Computed values

* Ti4CN3 (space group Cmmm): r2SCAN density of electronic states g(E) within roughly 0.4 eV on either side of the Fermi level 0.363 states/eV per atom
* In<sub>2</sub>NP (space group #156): PBE density of electronic states g(E) within roughly 0.2 eV on either side of the Fermi level 0.123 states/eV per atom
* Na2ThF6 (space group P-62m), (10-10) surface, 5.2 Å film: r2SCAN mean NN distance 2.246 Å, film thickness t from the outermost nuclear positions 3.627 Å, shortest interatomic distance d<sub>min</sub> 2.155 Å
* HfO2 (space group Pca21): PBE formation energy per atom -3.46 eV per atom [measured: HfO2 (phase not stated): formation enthalpy -273.6 kcal/mol, or -3.955 eV/atom (298.15 K, combustion calorimetry)]